{"compound": "Nb3Ta3Te2", "space_group": "#148", "system": "2:2 superlattice", "method": "GGA-PBEsol", "electronic DOS in a window of about ±0.4 eV centered on the Fermi energy [states/eV per atom]": 0.527}
{"compound": "ferrous chloride", "system": "sheet, 2L, parallel orientation, Cl eclipsing Cl", "method": "LDA", "work function [eV]": 5.70}
{"compound": "Ti2ZrHfSe2Te6", "space_group": "#6", "system": "2:2 superlattice", "method": "r2SCAN+D3(BJ)", "E_form [eV/atom]": -1.03}
{"compound": "MnAuS2", "space_group": "#13", "method": "r²SCAN", "magnetization M [μ_B/atom]": 0.58}